When U<sub>2</sub>N<sub>2</sub>Te (I4/mmm) (+1.8% [100]/[001] shear strain) is calculated with DFT (PBEsol), the net magnetic moment is 0.80 μB per atom.